Simulation summary

* hexagonal Y5AgSn3 (P63/mcm): r2SCAN meta-GGA volume 26.9 Å³/atom
* Cu6CoO8 (Fm-3m): r²SCAN+U volume 12.3 Å³/atom